Calculated properties

Formula	Space group	Theory	Net moment [μB per atom]
Ca1 Nb3 O8	Cm	DFT (r2SCAN)	0.1